We ran PBEsol on r2SCAN geometries on dissolved Zr in Ti5Si3 (space group P63/mcm) (rich limits set by the pure elements or spontaneous vacancies, ignoring other compounds) (remark: the same calculation in r2SCAN missed its lab check; this route is in doubt) and found that its equilibrium activation energy for diffusion by the Ti vacancy mechanism, relative to its most stable site (Ti-rich limit) is 5.88 eV and its equilibrium E$_a$ for Ti-vacancy-assisted diffusion from the ground-state site, Si-rich is 4.54 eV.
We ran RPBE//rev-vdW-DF2 on the conversion of surface-bound Al(CH$_3$)$_3$F and WF$_5$ into surface-bound Al(CH$_3$)$_2$F and W(CH$_3$)F$_5$ on W(110) (remark: a pose with a barely broken bond is lower; a lower path, on which other bonds change too, may exist; the path's real top is probably higher; a lower minimum lies just before the saddle; only an estimate, as no saddle converged; further bonds break past the saddle) and found that its E$_{TS}$ − E$_{IS}$, with the reactants adsorbed separately as the initial state is 1.12 eV.
When the near-interfacial B_Si defect with H incorporated in HfO$_2$-on-Si(001) (3.1 Å into the Si from interface 1, the upper (001) face of Si against HfO2) is calculated with HSE06 (remark: one site in one model; the passivant doesn't stay bonded at the defect; its depth differs with its charge), the total spin magnetic moment (q = 0) is 0.00 μ_B.
We ran r2SCAN-D4/SMD//B3LYP-D4 with 12 explicit outer waters on the formation of [Ti(C$_3$H$_2$O$_4$)(H$_2$O)$_4$]⁺ from [Ti(H$_2$O)$_6$]³⁺ and C$_3$H$_2$O$_4$²⁻ in aqueous solution with release of 2 H$_2$O (ligand, in any protonation state: malonate) (remark: the same calculation in ωB97M-V/SMD missed its lab check; the method's mean absolute error on like measurements is 2.9 log units) and found that its log stability constant (log₁₀ K) at 25 °C is 10.7.
When trigonal hafnium sulfide (HfS$_2$) (space group P$\bar{3}$m1, no. 164) (1T polytype, in shear on (0001) along [1-100], other stresses relaxed) is calculated with r2SCAN+rVV10 (remark: the indices depend on the axes' setting, which may be turned 180° about c from the usual one), the Hf-S bond length (most elongated bond of this type) under a shear strain of 0% is 2.540 Å, the Hf-S bond length (most elongated bond of this type) under a shear strain of 1.4% is 2.540 Å, the Hf-S bond length (most elongated bond of this type) under a shear strain of 3.5% is 2.541 Å, the Hf-S bond length (most elongated bond of this type) under a shear strain of 5.2% is 2.541 Å, the Hf-S bond length (most elongated bond of this type) under a shear strain of 6.1% is 2.541 Å and the Hf-S bond length (most elongated bond of this type) under a shear strain of 7% is 2.541 Å.
When I41/amd TiO$_2$ (anatase) as a freestanding (101) slab 6 cation layers thick (2×1 cell, bare, doped with 2 Nd for Ti and 1 O vacancy per 39 Å² cell, dopants in the second cation layer) is calculated with r2SCAN+rVV10 (remark: not checked against measurements; includes a move of the O vacancy to the surface), the solution energy (taking up hexagonal Nd2O3 and giving off rutile TiO2) is 0.564 eV per Nd and the E$_{vac}$ offset change vs. undoped film (dopant-side face − far face) is -0.25 eV.
We ran rev-vdW-DF2 on HMe-amd adsorbed on Al-terminated NiAl(100) (HMe-amd: N,N'-dimethylacetamidine) and found that its shortest N–Al bond length between adsorbate and surface is 2.01 Å, its shortest C–Al bond length between adsorbate and surface is 2.13 Å, its longest intra-adsorbate C-N bond length is 1.53 Å and its adsorbate C–C bond length is 1.52 Å.
We ran r²SCAN on a Zn atom (bonded to 3 O and 1 H; to 4 O without the defect; 2.06 Å from the defect) at an O vacancy holding one H (charge +1; as H on metal; the missing O was bonded to 2 Ga and 1 Zn; nearest metals Ga at 1.8 Å, Zn at 2.1 Å, Ga at 2.7 Å, Ga at 3.6 Å and Ga at 3.6 Å) in gallium zinc oxide (amorphous, 2 Ga per 1 Zn) (remark: not checked against measurements; a learned potential made the glass; without the cell's charged background, about 0.2 eV higher per unit of positive charge; with the core hole its sign may differ) and found that its initial-state chemical shift of the Zn 1s binding energy from its mean in the defect-free film is 0.08 eV and its initial-state contribution to the Zn 1s binding energy shift, referenced to the same atom with no defect present is 0.71 eV.
We ran harmonic transition-state theory on optB88-vdW//rev-vdW-DF2 on the reaction SiH$_3$CH$_3$* → CH$_3$* + SiH$_3$* on Si-terminated CoSi$_2$(111) precovered with 1.8 PF$_3$ per nm² (1.12 nm² cell) (remark: the same calculation in rev-vdW-DF2 missed its lab check on clean surfaces' barriers) and found that its log10 k$_{fwd}$ (s⁻¹) at 200 °C is -6.6, its log10 k$_{fwd}$ (s⁻¹) at 300 °C is -3.4, its log10 k$_{fwd}$ (s⁻¹) at 400 °C is -1.2, its lg(k$_{rev}$/s⁻¹) at 300 °C, site-normalised, unit coverages is -6.1 and its log10 of the unblocked reaction probability per gas-surface encounter at 300 °C (no blocking by the layer) is -14.7.
We ran r2SCAN+rVV10 on rescaled PBEsol geometries on a kink in the step along [011] on the (100) surface of Rh (space group Fm-3m) (unreconstructed, from the vicinal (11 -2 1) surface with kinks 8.0 Å apart and terraces 9.8 Å wide) (remark: this method missed its lab check; not converged with the slab's thickness or the k-mesh) and found that its E$_{kink}$ is 211 meV, its mean thermal kink spacing x$_0$ (independent-kink estimate, 25 °C) is 480 nm, its mean thermal kink spacing x$_0$ (independent-kink estimate, 200 °C) is 24 nm and its mean thermal kink spacing x$_0$ (independent-kink estimate, 400 °C) is 5.3 nm.
We ran r2SCAN+rVV10 on the reaction H2Se(g) → SeH* + H* (dissociative adsorption; SeH goes to the Ge adatom and H to the Ge rest atom) at an adatom and the nearest rest atom (bare Ge and bare Ge) on clean Ge(111)-2×2 adatom surface (1.66 nm² cell) (remark: not checked against measurements) and found that its reactant adsorption energy (negative if bound) is -0.35 eV and its E(product) − E(separated reactants) is -1.37 eV.
When an In atom (bonded to 6 O; 2.59 Å from the defect) at interstitial H (charge -1; as a hydroxyl; nearest metals In at 2.5 Å, In at 2.6 Å, In at 2.8 Å, In at 2.9 Å and In at 3.3 Å) in indium zinc oxide (amorphous, 1 In per 2 Zn) is calculated with HSE06 on r2SCAN geometries (remark: such values missed their lab check, which had only other elements; a learned potential made the glass; metals trap two of the electrons, and in HSE06 such forms are almost never as stable as charge +1; includes a lasting rearrangement of the glass; the sign means little, as η is near 1), the C_Q(¹¹⁵In) is -165 MHz.
We ran rev-vdW-DF2//r2SCAN+rVV10 on C$_2$H$_4$ adsorbed on GaN(0001) with OH on 3/4 of the top Ga atoms and H$_2$O on the remaining 1/4 (coverage 0.95 per nm², intact) (remark: not checked against measurements; the slab has an unscreened polarization field; the surface is metastable, as it has a lower form) and found that its ΔE$_{ads}$ (negative means binding) is -0.26 eV.
We ran HSE06 ΔSCF on r2SCAN+rVV10 geometries on a surface Zn atom (bonded to 4 O; 2.5 Å below the adsorbate-free surface's top heavy atom; one of 2 alike) beside the adsorbed product of the step O-InCl2* + H2O → O-InCl(OH)* + HCl (earlier: InCl3 monomer binds at O-H and loses Cl as HCl) on amorphous InGaZnO4 with 6.9 OH per nm² (coverage 0.86 per nm²) (remark: its lab check passed, but had no case like this; one small patch, and a learned potential made the glass; the surface is metastable, as it has a lower form; the product may have lower forms) and found that its zinc 2p3/2 core-electron binding energy shift (ΔCEBE) from the same level in the substrate is -0.16 eV.
When manganese diffusion via vacancies in orthorhombic titanium silicide (TiSi) (space group Pnma, no. 62) (on Ti's site, paired with a vacancy of Ti, axes b < c < a) is calculated with RPBE on r2SCAN geometries (remark: not checked against measurements; activation energies built on it missed their lab check), the activation energy for migration in the [010] direction is 2.95 eV, the upper bound on the 3D migration barrier is 3.37 eV and the maximum saddle-point energy of the dopant-moving jumps, with the lowest dopant–vacancy pair as zero is 1.90 eV.
When diffusion of interstitial oxygen in tetragonal tantalum nitride (Ta$_4$N$_5$) (space group I4/m, no. 87) (in the fastest direction, along [001], under 1 bar each of H2O and H2, as if the solution stayed dilute and no compound formed) is calculated with r2SCAN+rVV10 + harmonic transition-state theory on rescaled r2SCAN geometries and vibrations (remark: not checked against measurements), the log10 permeability in atoms/(m·s) at 100 °C is -46.2, the log10 permeability in atoms/(m·s) at 400 °C is -16.6 and the log10 permeability in atoms/(m·s) at 800 °C is -2.8.
When a wurtzite Ga$_{0.67}$Sc$_{0.33}$N(0001) capacitor with shorted CoAl(110) electrodes (8 cation planes thick, ordered alloy with zigzag chains of the rarer cation, CsCl-type CoAl strained to fit the film, abrupt single-domain model) is calculated with PBEsol with a finer k-mesh on r2SCAN+rVV10 geometries (remark: the same calculation in HSE06 missed its lab check; the electrode is strained by up to 6.6%), the E$_C$ − E$_F$ at the interface that the polarisation points away from is 1.01 eV, the φ$_{Bn}$ at the interface where P points from the film into the electrode is 1.66 eV, the hole SBH at the interface on the tail side of the polarization vector is 2.04 eV and the p-type SBH (polarization into the interface) is 1.39 eV.
When an O atom (neighbours Ga at 1.81 Å (which has 4 O), Zn at 1.99 Å (4 O), In at 2.26 Å (5 O); 2.53 Å from the defect) at an O vacancy holding two H (charge 0; as two H on metals; the missing O was bonded to 1 In, 1 Ga and 1 Zn; nearest metals Zn at 2.1 Å, Ga at 2.2 Å, In at 2.6 Å, Ga at 2.8 Å and Zn at 3.1 Å) in a-InGaZnO (In:Ga:Zn = 1:4:1) is calculated with LAK on r2SCAN geometries (remark: such values missed their lab check; a learned potential made the glass), the ¹⁷O C_Q is 3.53 MHz and the electric-field-gradient (EFG) asymmetry η is 0.53.
We ran rev-vdW-DF2 on an ordered monolayer of the alcohol C18H38O (R-OH → RO* + H*, R = octadecyl, H* on a surface anion) on bare tetragonal SrTiO3(001), TiO2-ended (remark: not checked against measurements; a small difference, which magnifies errors; at one density or more, protons moved, so the layer isn't quite the equation's product) and found that its differential reaction energy per molecule from 3.30 to 4.95 molecules/nm² (negative = favorable) is -2.6 eV.
We ran harmonic transition-state theory on optB88-vdW//rev-vdW-DF2 on adsorbed Ti(CH$_3$)Cl$_3$ + adsorbed H → adsorbed Ti(CH$_3$)Cl$_2$ + adsorbed HCl on Al-terminated Al$_3$Ti(110) (remark: the same calculation in rev-vdW-DF2 missed its lab check on barriers; DFT didn't follow the whole path) and found that its base-10 logarithm of the per-site forward rate constant in s⁻¹ at 200 °C and unit coverages is -6.5, its base-10 logarithm of the per-site forward rate constant in s⁻¹ at 300 °C and unit coverages is -2.9, its base-10 logarithm of the per-site forward rate constant in s⁻¹ at 400 °C and unit coverages is -0.3 and its lg(k$_{rev}$/s⁻¹) at 300 °C, site-normalised, unit coverages is 10.0.
We ran HSE06 on a gold-for-gallium substitution in cubic gallium aluminum arsenide (Ga$_7$AlAs$_8$) (space group F$\bar{4}$3m, no. 216) (an ordered alloy, on the 4a site with 4 As neighbours at a mean 2.46 Å) (remark: spin-orbit coupling matters here, and is left out; may be too deep; less sure for a partly filled d or f shell; a less sure level) and found that its (-/0) CTL above the VBM is 0.46 eV and its (-/0) CTL below the CBM is 1.03 eV.
We ran r2SCAN ΔSCF on r2SCAN+rVV10 geometries on a surface Hf atom (bonded to 3 O and 4 F, and to F of the adsorbate; 2.2 Å below the adsorbate-free surface's top heavy atom) beside intact adsorbed WF6 on fluorinated monoclinic HfO2(-111), with 18.3 F per nm² (coverage 0.76 per nm²) (remark: its lab check passed, but had no case like this; the surface is metastable, as it has a lower form; a bond of the surface opens; less sure for a transition metal in a compound) and found that its hafnium 4f7/2 core-electron binding energy shift (ΔCEBE) from the same level in the substrate is 1.09 eV, its Hf 4f7/2 initial-state shift vs. the substrate line is 0.82 eV and its final-state contribution to the Hf 4f7/2 core-level shift relative to the substrate peak is 0.27 eV.
We ran ωB97M-V/SMD//B3LYP-D4 on the scission by aqueous OH⁻ of the Ti–N bond in a TiF$_3$-NH$_2$ cluster modeling the oxidized surface of titanium nitride (3 further explicit waters, etchant at 1 mol/L, hydrolysis) (remark: this method missed its lab check; the metal has fewer neighbors than in many solids, so may react far more easily than its film; the metal may hold too few waters; ωB97M-V's barriers on metals are below measured ones) and found that its ΔG‡(25 °C, largest rise from reactants or any earlier minimum) is 29.1 kJ/mol and its log10(k$_{Eyring}$/s⁻¹) per bond at 25 °C with 1 mol/L etchant is 7.7.
When the polar orthorhombic Pca21 phase of Hf$_{0.5}$Zr$_{0.5}$O$_2$ with sulfur on 1.56% of the anion sites (stress-free, one quasi-random Hf16Zr16O63S cell) is calculated with HSE06 (remark: not checked against measurements), the bulk modulus (Voigt–Reuss–Hill average) is 208 GPa and the VRH shear modulus is 110 GPa.